- zinc-blende GaP in F-43m, cubic, Ga-site Cd adjacent to Ga-site Cd (CdGa–CdGa), charge -1, spin 1/2, about C2v symmetry, nucleus: Ga with 4 P at 2.33 to 2.37 Å, 4.48 Å from the atom with the most spin, mean of 4 alike: HSE06 (remark: the isotropic part lacks core polarization) isotropic hyperfine parameter a(⁶⁹Ga) -20.7 MHz, anisotropic part (A∥ − a<sub>iso</sub>)/2 of the ⁶⁹Ga hyperfine interaction -0.54 MHz
- wurtzite GaN in P63mc, Sc on Ga's site next to a vacancy of Ga, charge 0, spin 3/2, about Cs symmetry, nucleus: Ga with 4 N at 1.92 to 1.94 Å, 3.9 Å from the atom with the most spin, mean of 2 alike: DD-PBE0 on HSE06 geometries (remark: the isotropic part lacks core polarization) isotropic hyperfine parameter a(⁶⁹Ga) -31.0 MHz, anisotropic part (A∥ − a<sub>iso</sub>)/2 of the ⁶⁹Ga hyperfine interaction -0.35 MHz
- β-Ga<sub>2</sub>O<sub>3</sub>, Ga-site Be (BeGa), charge 0, spin 1/2, on the Ga site with 4 O at a mean 1.84 Å, about Cs symmetry, nucleus: Ga with 4 O at 1.83 to 1.87 Å, 3.36 Å from the atom with the most spin, mean of 2 alike: HSE06 (remark: the isotropic part lacks core polarization) isotropic hyperfine parameter a(⁶⁹Ga) -2.83 MHz, anisotropic part (A∥ − a<sub>iso</sub>)/2 of the ⁶⁹Ga hyperfine interaction 0.42 MHz
- ZB GaAs, Ga on the As site adjacent to a H interstitial defect (Ga<sub>As</sub>–H<sub>i</sub>), charge 0, spin 1/2, about Cs symmetry, nucleus: Ga with 4 As at 2.45 to 2.47 Å, 6.22 Å from the atom with the most spin, mean of 2 alike: HSE06 (remark: the isotropic part lacks core polarization) isotropic hyperfine parameter a(⁶⁹Ga) 31.3 MHz, anisotropic part (A∥ − a<sub>iso</sub>)/2 of the ⁶⁹Ga hyperfine interaction 5.68 MHz
- monoclinic Ga1 In1 O4 Zn1 in P2/m, monoclinic, Zn-site Li adjacent to Zn-site Mg (LiZn–MgZn), Ga and Zn ordered in rows, charge 0, spin 1/2, about C1 symmetry, nucleus: Ga with 4 O at 1.84 to 1.88 Å, 2.65 Å from the atom with the most spin: DD-PBE0 on HSE06 geometries (remark: the isotropic part lacks core polarization) isotropic hyperfine parameter a(⁶⁹Ga) -32.2 MHz, anisotropic part (A∥ − a<sub>iso</sub>)/2 of the ⁶⁹Ga hyperfine interaction -0.32 MHz